Calculated properties

HSE06-D3(BJ)//r²SCAN+rVV10 run on InF3 (01-12), ligand transfer F* + SOCl2 → Cl* + SOFCl, which hands Cl to a top In atom (originally bonded to 6 F), 1.17 nm² cell (remark: r2SCAN+rVV10 missed its lab check on barriers; the barrier may be largely the molecule's release from another site) finished: activation energy E_a, referenced to the adsorbed state = 0.67 eV, energy of the TS referenced to the separated reactants = 0.07 eV, reverse barrier height referenced to the adsorbed products = 0.63 eV, largest cumulative energy rise from any state to a later one on the reaction and desorption pathway = 0.67 eV
RPBE//r²SCAN+rVV10 run on amorphous SiO2 surface with 1.4 free OH/nm², etch step (*O)2SiF2 + HF(g) → (*O)SiF3 + *OH (HF breaking the Si-O back bond; once the site has reacted with 1 HF), at the Si that starts bonded to F at 1.58, F at 1.58, O at 1.59 and O at 1.61 Å, whose 1.59 Å bond breaks, 1.45 nm² cell (remark: r2SCAN+rVV10 missed its lab check on barriers; one patch of a glass that a learned potential made; one site of one small amorphous model; the surface is metastable, as it has a lower form) finished: forward barrier from the adsorbed state = 1.09 eV, ΔE‡ measured from the separated reactants = 1.13 eV, overall barrier height (largest energy of any state relative to any preceding state) = 1.13 eV
RPBE//r²SCAN+rVV10 run on F-terminated Si0.5Ge0.5(100)-(2×1) with one F per dimer atom, etch step (*Si)GeF3 + HF(g) → *SiH + GeF4(g) (HF breaking the last Ge-Si back bond; once the site has reacted with 2 F2), at the Ge that starts bonded to F at 1.70, F at 1.76, F at 1.76, F at 2.27 and Si at 2.37 Å, whose 2.37 Å bond breaks, 1.22 nm² cell (remark: r2SCAN+rVV10 missed its lab check on barriers; one random arrangement of the alloy) finished: forward barrier from the adsorbed state = 1.97 eV, ΔE‡ measured from the separated reactants = 2.06 eV, max(E_later − E_earlier) over all pairs of states on the reaction pathway, desorption included = 2.06 eV
HSE06-D3(BJ)//r²SCAN+rVV10 run on Ge(110), with one F on each top Ge atom, etch step (*Ge)GeF3 + HF(g) → *GeH + GeF4(g) (HF breaking the last Ge-Ge back bond; once the site has reacted with 2 F2), 1.36 nm² cell (remark: r2SCAN+rVV10 missed its lab check on barriers) finished: forward barrier from the adsorbed state = 2.23 eV, ΔE‡ measured from the separated reactants = 2.03 eV
r²SCAN+rVV10 run on hexagonal La2O3(0001) with no adsorbates, etch step *OH + *OH → *O + H2O(g) (H2O forming from OH and a neighbouring OH; once the site has reacted with 2 HF), 1.20 nm² cell (remark: not checked against measurements; a higher saddle may lie on the way; other bonds change too; the initial surface may have a lower form; the saddle covers only a later part of the step) finished: activation energy = 0.78 eV, max(E_later − E_earlier) over all pairs of states on the reaction pathway, desorption included = 1.32 eV
RPBE//r²SCAN+rVV10 run on Si(100)(2×1) with two Cl atoms per dimer (one on each Si), etch step (*Si)2(*SiCl)SiCl + HCl(g) → (*Si)(*SiCl)SiCl2 + *SiH (HCl breaking the Si-Si back bond; doped with As; As in place of a subsurface Si, two bonds from the site), 1.18 nm² cell (remark: r2SCAN+rVV10 missed its lab check on barriers; a lower path may exist; a state is metallic, and so sensitive to the k-mesh; for very heavy doping, and the dopant's effect is uncertain by about 0.1 eV; other bonds change too) finished: forward barrier from the adsorbed state = 2.16 eV, ΔE‡ measured from the separated reactants = 2.23 eV, E_a,rev (from an intermediate) = 0.94 eV, overall barrier height (largest energy of any state relative to any preceding state) = 2.23 eV
RPBE//r²SCAN+rVV10 run on hydroxylated m-HfO2(-111) surface with 2.3 nm⁻² terminal and 2.3 nm⁻² bridging OH, reaction O-H* + AlHMe2 → O-AlMe2* + H2 (first ligand exchange), 1.31 nm² cell (remark: r2SCAN+rVV10 missed its lab check on barriers) finished: forward barrier from the adsorbed state = 0.62 eV, E(TS) − E(separated reactants) = -0.51 eV, reverse activation barrier E_a,r with respect to the adsorbed products = 1.54 eV
RPBE//r²SCAN+rVV10 run on β-Si3N4(0001) surface with 6.0 NH2/nm² and 6.0 NH/nm², reaction N-AlCl2* + NH3 + NH3 → N-AlCl(NH2)* + NH3·HCl (co-reactant's ligand exchange; following N-H* + AlCl3 → N-AlCl2* + HCl; the grafted Al is bonded to one N and two NH2 of the surface), 1.50 nm² cell (remark: r2SCAN+rVV10 missed its lab check on barriers; other bonds change too; the saddle covers only part of the step) finished: activation energy from an intermediate = 0.64 eV, apparent barrier referenced to separated reactants = 0.27 eV, E_a,rev (from an intermediate) = 0.51 eV
HSE06-D3(BJ)//r²SCAN+rVV10 run on LaF3 (0001), ligand transfer F* + SiBr(CH3)3 → Br* + SiF(CH3)3, which hands Br to a top La atom (originally bonded to 9 F), 1.33 nm² cell (remark: r2SCAN+rVV10 missed its lab check on barriers) finished: activation energy E_a, referenced to the adsorbed state = 0.74 eV, energy of the TS referenced to the separated reactants = -0.01 eV, reverse barrier height referenced to the adsorbed products = 0.49 eV
rev-vdW-DF2 on r²SCAN+rVV10 geometries run on amorphous Ta2O5 network, reaction Ta-O + CH3OH → Ta-OCH3 + H-O of one molecule with one Ta-O bond, at one 1.84 Å bond picked as typical, with the attacked Ta bonded to 6 O, and the leaving O to 2 Ta at an angle of 145° to the bond (remark: barely checked against measurements; a learned potential made the glass; other bonds change too; probably about 0.2 eV too low, to judge by coupled cluster on molecules; the search is unsure in glasses with a metal; includes the molecule's move from another atom, where it may react more easily; the attacked bond doesn't fully break; a higher saddle may lie on the way; the search may have missed a lower form) finished: activation energy relative to the molecule's lowest-energy state next to the bond = 1.37 eV
HSE06-D3(BJ)//r²SCAN+rVV10 run on anatase TiO2(001) surface hydroxylated with 4.7 singly coordinated (terminal) OH per nm², reaction O-Ti(NEtMe)3* + H2O → O-Ti(NEtMe)2(OH)* + HNEtMe (co-reactant's ligand exchange; following O-H* + Ti(NEtMe)4 → O-Ti(NEtMe)3* + HNEtMe; the grafted Ti is bonded to one O of the surface), 1.28 nm² cell (remark: r2SCAN+rVV10 missed its lab check on barriers; a barrierless path may exist; a higher saddle may lie on the way; the saddle covers only a later part of the step; the starting surface has a lower form) finished: E_a from the start of the path = 0.04 eV, apparent barrier referenced to separated reactants = -0.72 eV, max(E_j − E_i) over all states i and later states j of the reaction path, including the desorbed state = 0.43 eV
ωB97M-V//r²SCAN+rVV10 run on bare InAs(110), reaction Ti(NMe2)4 → Ti(NMe2)3* + NMe2* (dissociative adsorption), 1.57 nm² cell (remark: r2SCAN+rVV10 missed its lab check on barriers; a higher saddle may lie on the way; the saddle covers only a later part of the step) finished: E_a (relative to the adsorbed state) = 0.55 eV, apparent barrier referenced to separated reactants = -0.92 eV, energetic span δE, max(E_j − E_i) with state j after state i = 0.55 eV
r²SCAN+rVV10 run on amorphous Si2N2O with surface concentrations [NH2] = 1.7 nm⁻², [OH] = 3.4 nm⁻² and [NH] = 3.4 nm⁻², etch step (*NH)2(*O)Si(OH) + H2O(g) + H2O(g) → (*NH)(*O)Si(OH)2 + *NH2 + H2O(g) (H2O breaking the Si-N back bond, with a second H2O as the proton's relay), at the Si that starts bonded to O at 1.62, O at 1.66, N at 1.70 and N at 1.73 Å, whose 1.73 Å bond breaks, 1.18 nm² cell (remark: this method missed its lab check on barriers; its edge-sharing tetrahedra may be unusually reactive; one patch of a glass that a learned potential made; one site of one small amorphous model; the surface is metastable, as it has a lower form) finished: forward barrier from the adsorbed state = 1.37 eV, ΔE‡ measured from the separated reactants = -0.12 eV, reverse activation barrier with respect to the adsorbed final state = 1.50 eV
r²SCAN+rVV10 run on LiF (100), ligand transfer F* + SiHCl(CH3)2 → Cl* + SiHF(CH3)2, which hands Cl to a top Li atom (originally bonded to 5 F), 1.18 nm² cell (remark: this method missed its lab check on barriers; the saddle covers only part of the step) finished: activation energy E_a, referenced to the adsorbed state = 0.94 eV, energy of the TS referenced to the separated reactants = 0.57 eV, reverse barrier height referenced to the adsorbed products = 0.09 eV
rev-vdW-DF2//r²SCAN+rVV10 run on hydroxylated α-Al2O3(0001) (15.3 bridging OH nm⁻²), reaction O-Zr(NEtMe)3* + H2O → O-Zr(NEtMe)2(OH)* + HNEtMe (co-reactant's ligand exchange; following O-H* + Zr(NEtMe)4 → O-Zr(NEtMe)3* + HNEtMe; the grafted Zr is bonded to one O and two OH of the surface), 1.37 nm² cell (remark: r2SCAN+rVV10 missed its lab check on barriers; a lower path may exist; the saddle covers only part of the step) finished: forward barrier from the adsorbed state = 0.47 eV, E(TS) − E(separated reactants) = -0.15 eV, reverse activation barrier E_a,r with respect to the adsorbed products = 0.50 eV
r²SCAN+rVV10 run on clean (111)A surface of GaAs with 2×2 reconstruction, reaction Sb(CH3)3(g) → Sb(CH3)2* + CH3* (dissociative adsorption; Sb(CH3)2 goes to the Ga atom and CH3 to the As atom) at two bonded surface atoms (bare Ga and bare As), 1.66 nm² cell (remark: this method missed its lab check on barriers; a structure isn't fully relaxed) finished: E_a (relative to the adsorbed state) = 2.53 eV, apparent barrier referenced to separated reactants = 1.72 eV, reverse reaction barrier = 1.97 eV